| Formula | Space group | Case | expt. | Functional | Remark | Theoretical bandgap energy [eV] |
|---|---|---|---|---|---|---|
| CaO4Ti2 | Cmcm | +3% shear strain between [100] and [001] | - | WC | - | 0.00 |
| N2OZr2 | I4/mmm | +3% biaxial strain in the (100) plane, other dimensions held | - | HSE06 | - | 2.77 |
| Ag3AuZn | Cm | Cm order with 100% unlike pairs | - | r²SCAN | - | 0.00 |
| CaGaPb | P63/mmc | - | - | rMS-RPBEl | - | 0.00 |
| C9H11NO3 | P1 | at 2 GPa | - | DD-r²SCANH | - | 5.99 |
| RuCuP | F-43m | on the lattice of RuPtP | - | HSE06 | - | 0.00 |
| 2H-WS2 | P63/mmc | - | band gap = 1.35 eV (layer-type) | HSE06 | - | 1.60 |
| ordered AlAs0.8Sb0.2 | Imm2 | +1.2% biaxial strain in the (001) plane | - | TASK | - | 1.84 |
| CeLi3Sb2 | P-3m1 | +1.2% shear strain between [11-20] and [1-100] | - | PBEsol | - | 0.00 |
| AgLa3N3 | P4/mmm | - | - | HSE06 | - | 0.00 |
| LiNbO3-type ZnSnO3 | R3c | - | band gap = 3.4 eV | HSE06 | - | 3.15 |
| C12H9NOS2 | P21/c | - | - | r²SCAN+rVV10 | - | 2.78 |
| F6ScTl | R-3 | - | - | HSE06 | - | 6.30 |
| C4H12I4N2 | P-1 | at 8 GPa | - | HSE06 | doubtful: the cell isn't fully relaxed | 2.34 |
| F6PbRbRh | F-43m | on the lattice of RbBaRhF6 | - | RS-DDH | - | 5.23 |
| MoS3 | P-421m | - | - | HSE06 | - | 0.00 |
| ZrPt3Ge2Si2 | Pm | on the lattice of ZrNi3Ge2Si2 | - | HSE06 | - | 0.00 |
| Au2Fe3 | P4/mmm | on the lattice of Fe3Ni2 | - | LDA | - | 0.00 |
| Y4S3O4 | Amm2 | at 4.5 GPa | - | r²SCAN50 | - | 5.95 |
| Co2Fe5Ni | Cmm2 | -1% uniaxial strain along [100] | - | r²SCAN | - | 0.00 |
| AuTe2Y | R-3m | - | - | HISS | - | 0.96 |
| FeMoSe4 | P2/c | - | - | r²SCAN | - | 0.00 |
| Rb2SiSb2 | Ibam | - | - | HSE06 | - | 1.18 |
| Co3Ga | Pm-3m | -1% biaxial strain in the (001) plane | - | r²SCAN | - | 0.00 |